Simulation summary

trigonal VHfNbC3(11-20) slab in P3m1, film thickness 7.8 Å by GGA-PBEsol → E_vac − E_F 3.78 eV
Ta3AlC2 in P63/mmc, Ti substituting for Ta (3-fold site), 1 in 24 by r²SCAN → substitution energy -0.62 eV
trigonal germanium carbide in P3m1 by GFN1-xTB (tight binding) → calculated largest energy gap near the Fermi level 3.014 eV, calculated energy of the lowest unoccupied state relative to the highest occupied state 3.014 eV
rhombohedral La2Sc(10-10) slab in R32, film thickness 3.6 Å by r²SCAN → E_surf 0.96 J/m²
hexagonal W4C3Si in P63/mmc by MACE-MPA-0 (machine-learned potential) → incompressibility 276 GPa
orthorhombic SnGe3Se3S in Amm2 by BEEF-vdW → calculated electronic band gap 0.75 eV
Sc3NiGa3Ge2 in P-62m, (10-10) surface, 11.4 Å film by HSEsol → electronic DOS in a window of about ±0.2 eV centered on the Fermi energy 0.192 states/eV per atom
cubic Ba2TiSnO6 in Fm-3m by r²SCAN → calculated largest energy gap near the Fermi level 3.405 eV, calculated energy of the lowest unoccupied state relative to the highest occupied state 3.405 eV
ScOCl, I substituting for Cl in a sheet, 1 in 8 by HISS (remark: doubtful) → EA 2.98 eV
Mg2CdN2 in I4/mmm by LDA → electronic DOS in a window of about ±0.2 eV centered on the Fermi energy 0.222 states/eV per atom
KInSbH in R3m by r²SCAN (remark: doubtful) → harmonic mean of the directional hole effective masses 0.214 m_0
Mg6AuBi2 in P-62m, neutral Mg-on-Bi antisite, 27-atom cell by SCAN → electronic DOS in a window of about ±0.4 eV centered on the Fermi energy 0.291 states/eV per atom